TaC in Fm-3m, in tension along [110], other stresses relaxed; r2SCAN (remark: past the first instability in r2SCAN); [001] lateral strain at a longitudinal tensile strain of 10%: -1.4 %; [001] lateral strain at a longitudinal tensile strain of 12.5%: -1.8 %; [001] lateral strain at a longitudinal tensile strain of 15%: -2.2 %; [001] lateral strain at a longitudinal tensile strain of 17.5%: -2.7 %; [001] lateral strain at a longitudinal tensile strain of 20%: -3.2 %; [001] lateral strain at a longitudinal tensile strain of 22.5%: -3.6 %
ZnTe in F-43m, Al(Zn)–P(Te) complex, charge 0, C3v symmetry, local vibrational mode: the 2nd highest of 6 found about its light atoms, 2-fold degenerate; HSE06 at r2SCAN's lattice (remark: the defect has a further local mode, which wasn't calculated; further local modes may be missing); harmonic wavenumber for a supercell of 64 lattice sites with single-k-point sampling: 328 cm-1